Calculated properties

r2SCAN+rVV10 predicts that a surface O atom (bonded to 3 Zr, and to Zr of the adsorbate; 0.9 Å below the adsorbate-free surface's top heavy atom) beside the adsorbed product of the step O-H* + O-Zr(C5H5)(NMe2)2* → (O)2Zr(C5H5)(NMe2)* + HNMe2 (earlier: ZrCp(NMe2)3 binds at O-H and loses NMe2 as HNMe2) on hydroxylated monoclinic ZrO2(-111), with 4.5 bridging OH per nm² (coverage 0.75 per nm²) (remark: the product may have lower forms) has a shortest bond length O-Zr of 2.12 Å, a longest bond length O-Zr of 2.39 Å and a bond length O-Zr (to the adsorbate) of 2.53 Å.